HSE06 on r²SCAN+rVV10 geometries predicts that a free-standing (001) film of 8 cation layers cut from monoclinic (P21/c) ZrO2 (with 2 H2O taken up on each face per 27 Å² cell) (remark: this method missed its lab check; sensitive to the arrangement of H; the k-mesh can miss a band edge) has an ionisation potential from the bulk valence band maximum averaged over the two faces of 7.11 eV.
r²SCAN+rVV10 predicts that a free-standing HfO2 slab (parent phase: cubic Fm-3m, orientation: (111), cation layers: 8) (bare, held to its symmetry) (remark: the same calculation in HSE06 missed its lab check; keeps its phase only while its symmetry is held; the k-mesh can miss a band edge) has an ionisation potential from the bulk valence band maximum averaged over the two faces of 7.20 eV.
HSE06 on r²SCAN+rVV10 geometries gives a free-standing (0001) film of 5 cation layers cut from layered hexagonal (P63/mmc) ZnO (indexed on a 3.4 × 3.4 × 4.4 Å cell, bare) (remark: not checked against measurements; the k-mesh can miss a band edge) an ionisation energy (mean of both faces) of 6.49 eV, a χ (mean of both faces) of 3.55 eV and a calculated bandgap (counting any surface states) of 2.94 eV.
r²SCAN+rVV10 gives a β-Ga2O3(010) slab in vacuum (7 cation layers, bulk space group C2/m) (indexed on a 12.2 × 3.0 × 5.8 Å cell, bare) (remark: the same calculation in HSE06 missed its lab check; it may have no barrier to the lower form; only metastable; the k-mesh can miss a band edge) a bulk-referenced ionization potential on the side with the higher vacuum level of 7.71 eV and an E_vac − E_VBM(bulk) on the side with the lower vacuum level of 7.51 eV.
one-shot HSE06 on r²SCAN+rVV10 orbitals and geometries predicts that an isolated slab with 4 metal-atom layers built from bulk P21/c Hf0.5Zr0.5O2 in the (001) orientation (Hf and Zr in alternate planes, in-plane lattice relaxed, with areas as cut, bare) (remark: not checked against measurements; the film left that phase as it relaxed, and what it became depends on the search; the k-mesh can miss a band edge) has an ionisation energy (mean of both faces) of 9.21 eV, a χ (mean of both faces) of 3.02 eV and a calculated bandgap (counting any surface states) of 6.20 eV.
one-shot HSE06 on r²SCAN+rVV10 orbitals and geometries gives a free-standing rock-salt (Fm-3m) MgO(110) slab with 5 cation layers (bare) (remark: this method missed its lab check; the k-mesh can miss a band edge) an ionisation potential from the bulk valence band maximum averaged over the two faces of 6.92 eV.
one-shot HSE06 on r²SCAN+rVV10 orbitals and geometries gives a free-standing (10-10) film of 6 cation layers cut from wurtzite (P63mc) AlN (2×1 cell, with 4 H2O taken up on each face per 31 Å² cell) (remark: not checked against measurements; sensitive to the arrangement of H; the k-mesh can miss a band edge) an ionisation energy (mean of both faces) of 6.57 eV, a χ (mean of both faces) of 1.92 eV and a calculated bandgap (counting any surface states) of 4.65 eV.
one-shot HSE06 on r²SCAN+rVV10 orbitals and geometries predicts that a free-standing (100) film of 6 cation layers cut from brookite (Pbca) TiO2 (indexed on a 9.2 × 5.4 × 5.1 Å cell, with 4 H2O taken up on each face per 28 Å² cell) (remark: this method missed its lab check; some molecules are loosely bound and turn easily; sensitive to the arrangement of H; the k-mesh can miss a band edge) has an ionisation potential from the bulk valence band maximum averaged over the two faces of 7.33 eV.